First-principles data

* Nb5W (C2/m): revTPSS electronic DOS in a window of about ±0.4 eV centered on the Fermi energy 1.215 states/eV per atom
* LaPd5Sn2 (No. 139): LDA (VWN) electronic DOS in a window of about ±0.4 eV centered on the Fermi energy 0.362 states/eV per atom
* NiTi2V2Zn (No. 119): HSE06 electronic DOS in a window of about ±0.4 eV centered on the Fermi energy 0.682 states/eV per atom
* CdGe2Mg3Rh4 (No. 8): WC electronic DOS in a window of about ±0.4 eV centered on the Fermi energy 0.426 states/eV per atom
* Au2BaMgSn (No. 22): PBEsol electronic DOS in a window of about ±0.4 eV centered on the Fermi energy 0.500 states/eV per atom
* Ni5PdSn2 (No. 139): r2SCAN electronic DOS in a window of about ±0.4 eV centered on the Fermi energy 0.763 states/eV per atom, mixing energy relative to Pd3Sn and Ni3Sn in the Pm-3m structure 37.20 meV atom⁻¹
* Zr3CuAu2Ga3Sn3 (P-1), -3% biaxial strain in the (010) plane: LDA electronic DOS in a window of about ±0.4 eV centered on the Fermi energy 0.426 states/eV per atom
* IrRuSi4Ti4 (No. 12): vdW-DF2 electronic DOS in a window of about ±0.4 eV centered on the Fermi energy 0.836 states/eV per atom, mixing energy relative to Ti2IrSi2 and Ti2RuSi2 in the Immm structure -0.196 meV atom⁻¹
* Mo2Te8TiV (No. 25): PBEsol+SOC electronic DOS in a window of about ±0.4 eV centered on the Fermi energy 0.682 states/eV per atom, highest spin magnetic moment among all atomic sites 0.590 μ_B, largest magnitude of the atomic orbital moment μ_L 0.030 μ_B
* MnAu4 (C2/m): optB88-vdW (remark: not the ground state) electronic DOS in a window of about ±0.4 eV centered on the Fermi energy 0.404 states/eV per atom, highest spin magnetic moment among all atomic sites 3.868 μ_B [experimental value: MnAu4 (I4/m): ordered moment = 4.15 μB (for Mn)]
* AsS2Y3 (No. 164): r2SCAN electronic DOS in a window of about ±0.4 eV centered on the Fermi energy 0.367 states/eV per atom
* Hf3In2Zn2Zr (No. 107): r2SCAN electronic DOS in a window of about ±0.4 eV centered on the Fermi energy 0.743 states/eV per atom, highest Gamma-point phonon wavenumber of the calculated cell 205.1 cm-1, mixing energy relative to Zr2ZnIn and Hf2ZnIn in the P4/mmm structure -1.728 meV atom⁻¹